Simulation summary

Compound	System	Theory	Remark	Segregation energy from a substitutional site in bulk W (negative if bound) [eV]
Sn at the Σ5 (310)[001] symmetric tilt grain boundary in bcc W	substituting on the most compressed W site, one solute atom per 0.79 nm²	r²SCAN	this method missed its lab check	0.00